We ran r2SCAN+rVV10 on a surface Ir atom (bonded to H and 9 Ir; 0.1 Å above the adsorbate-free surface's top heavy atom) beside the adsorbed product of the step Pt(MeCp)Me3 → C9H15Pt* + H* (Pt(MeCp)Me3 dissociates at a C-H bond of the ring's methyl) on pristine Ir(111) (coverage 0.98 per nm²) (remark: the product may have lower forms) and found that its bond length d(Ir-H) is 1.59 angstrom, its length of the shortest iridium–iridium bond is 2.68 angstrom and its maximum bond distance r<sub>max</sub>(Ir–Ir) is 2.74 angstrom.